Computed values

According to DFT-r2SCAN, the recoil ejection of H2O from the surface of a-Al<sub>2</sub>O<sub>3</sub> with OH (reconstructed) + 5.4 HF nm⁻² (0 K, 1.11 nm² cell, kick of H<sub>2</sub>O as one unit along the outward surface normal, not covalently bound, O 0.96 Å beneath the topmost atom) (remark: a learned potential made the glass; on a coarse k-mesh that may miss the band edges) has a calculated bandgap (E<sub>g</sub>) of the slab model before recoil momentum is imparted of 4.63 eV. According to RPBE//rev-vdW-DF2, the dissociation of AlH(CH<sub>3</sub>)<sub>2</sub>* into Al(CH<sub>3</sub>)<sub>2</sub>* and H* on the Al-terminated θ-CuAl<sub>2</sub>(001) surface precovered with 9.6 Cl atoms/nm² (cell cross-section 1.46 nm^2) (remark: the layer has a lower arrangement that the search missed; the surface itself rearranges; the layer rearranges into a higher form than its reference, and a lower one may exist; may include a further rebuilding of the surface; it binds differently on the clean surface) has a change in transition-state energy from the clean surface, with both energies relative to the gas of 0.44 eV. According to PBEsol on r2SCAN+rVV10 geometries, the short-circuited Pt/o-Hf<sub>0.5</sub>Zr<sub>0.5</sub>O<sub>2</sub>/Pt heterostructure (polar Pca2_1 phase, all layers (111)-oriented) (6 cation planes thick, ordered alloy, fcc Pt strained to fit the film, abrupt single-domain model, polarization counted from cubic fluorite, with Y in place of all the outermost cations and 1/2 O removed for each outermost cation at its top interface, at the bottom electrode) (remark: the same calculation in r2SCAN+rVV10 missed its lab check; an electrode reconstructed; includes any change in the interface's bonding) has a Δφ<sub>Bn</sub> on switching P from pointing toward the electrode to pointing away from it of -0.05 eV. At the DFT-r2SCAN level, an O atom (bonded to 4 Zn; 3.62 Å from the defect) at an O vacancy (charge 0; the missing O was bonded to 1 Ga and 3 Zn; nearest metals Zn at 1.5 Å, Zn at 1.6 Å, Zn at 1.6 Å, Ga at 2.6 Å and Zn at 3.2 Å) in a-Ga-Zn-O (cation ratio Ga:Zn = 1:5) (remark: such values missed their lab check; a learned potential made the glass) shows a ¹⁷O C_Q of 2.76 MHz and an electric field gradient asymmetry parameter of 0.18. According to optB88-vdW//rev-vdW-DF2, C–H bond scission of adsorbed CH to C* and H* on Ir(100) (remark: not checked against measurements) has a surface reaction energy ΔE, each adsorbate in its own cell of 0.13 eV. According to PBEsol on HSE06 geometries, a sulfur-on-oxygen substitution in HfZrO<sub>4</sub> (Pc) (polar orthorhombic phase, Hf and Zr in alternate (001) planes, charge +3, spin 1/2, on the O site with 2 Hf and 1 Zr at a mean 2.11 Å, about C1 symmetry, nucleus: S with 1 O at 1.64 Å, 1 Zr at 2.46 Å and 3 Hf at 2.51 to 3.03 Å, part of the defect and with the most spin) (remark: this charge is never the stable one) has a quadrupole coupling constant (QCC) eQV_zz/h for sulfur-33 of 45.2 MHz and a spin density integrated over the atom's Voronoi cell of 0.415 electrons. At the HISS level, a lanthanum-on-hafnium substitution paired with a zirconium-on-hafnium substitution in m-HfO<sub>2</sub> (net magnetization 1 μB (q = 0), 0 μB (q = -1)) shows a total mass-weighted distortion ΔQ (0/-1) of 3.61 amu^½ Å and a maximum displacement of any atom between the q = 0 and q = -1 geometries of 0.25 Å. At the rev-vdW-DF2//r2SCAN+rVV10 level, initially bare Rh(100), after adsorbing 7.0 I per nm² (1.15 nm² cell) (remark: r2SCAN+rVV10 missed its lab check on level shifts; r2SCAN+rVV10's magnetism here may be an artefact) shows a vacuum level relative to the Fermi level of 3.93 eV and a ΔWF vs. unmodified surface of -1.45 eV. According to DFT-r2SCAN, an O atom (bonded to 2 In and 1 Ga; 3.22 Å from the defect) at an O vacancy holding two H (charge 0; as two H on metals; the missing O was bonded to 2 In and 1 Zn; nearest metals Zn at 2.0 Å, In at 2.1 Å, Zn at 2.9 Å, In at 3.1 Å and Zn at 3.4 Å) in amorphous multicomponent oxide with In, Ga and Zn cations in a mole ratio of 2:1:2 (remark: not checked against measurements; a learned potential made the glass; includes a lasting rearrangement of the glass; with the core hole its sign may differ) has an O 1s binding energy shift in the initial-state approximation, relative to the O mean in the pristine film of 0.54 eV and an initial-state contribution to the O 1s binding energy shift, referenced to the same atom with no defect present of 0.13 eV. According to r2SCAN on HSE06 geometries, Sc on Al's site next to a vacancy of N in wurtzite AlN (P63mc) (charge -1, spin 1, about Cs symmetry, nucleus: Al with 4 N at 1.86 to 1.90 Å, 5.3 Å from the atom with the most spin, mean of 2 alike) has a ²⁷Al nuclear quadrupole coupling constant (NQCC) of 2.20 MHz and a spin density integrated over the atom's Voronoi cell of 0.010 electrons. According to DFT-r2SCAN, a Ga atom (bonded to 4 O; to 5 O without the defect; 3.68 Å from the defect) at an O vacancy (charge +2; the missing O was bonded to 1 In and 2 Ga; nearest metals Ga at 2.1 Å, Ga at 2.3 Å, In at 2.4 Å, Ga at 3.1 Å and Ga at 3.2 Å) in a-In-Ga-O (cation ratio In:Ga = 1:5) (remark: not checked against measurements; a learned potential made the glass; includes a lasting rearrangement of the glass; without the cell's charged background, about 0.2 eV higher per unit of positive charge; with the core hole its sign may differ) has a Ga 1s binding energy shift in the initial-state approximation, relative to the Ga mean in the pristine film of 0.37 eV and an initial-state contribution to the Ga 1s binding energy shift, referenced to the same atom with no defect present of 0.21 eV. At the DD-RSH-CAM level, a sodium-on-aluminum substitution in normal spinel MgAl<sub>2</sub>O<sub>4</sub> (remark: the host's gap may be too wide) shows a trap level E<sub>t</sub> − E<sub>v</sub> (2+/1+) of 1.52 eV, a trap depth E<sub>c</sub> − E<sub>t</sub> (2+/1+) of 7.71 eV, a trap level E<sub>t</sub> − E<sub>v</sub> (1+/0) of 2.02 eV and a trap depth E<sub>c</sub> − E<sub>t</sub> (1+/0) of 7.21 eV.